DFT results

aqueous species WO(C₂O₄)₃²⁻, pentagonal bipyramidal, singlet, ligand bound by 6 carboxyl O; ligand, in any protonation state: oxalate
functional: B3LYP-D4/C-PCM with no outer waters
zero-point energy: 220.5 kJ/mol
coordination number of W: 7